compound, symmetry, system, functional, remark, transition level above the valence band top at a hydrostatic volume change of -1.5% (0/-1) [eV], transition level above the valence band top at a hydrostatic volume change of +1.5% (0/-1) [eV], transition level above the valence band top at -2% biaxial strain in the (001) plane (0/-1) [eV], transition level above the valence band top at +2% biaxial strain in the (001) plane (0/-1) [eV], transition level above the valence band top at -1% strain under uniaxial stress along [100] in the most favourable orientation (0/-1) [eV], transition level above the valence band top at +1% strain under uniaxial stress along [100] in the most favourable orientation (0/-1) [eV]
α-Al2O3, R-3c, "F on O's site next to a vacancy of Al, in its lowest form at each charge", DFT-HSE06, the supercell may bias an open shell's anisotropy; not checked against measurements, 1.549, 1.554, 1.481, 1.399, 1.552, 1.538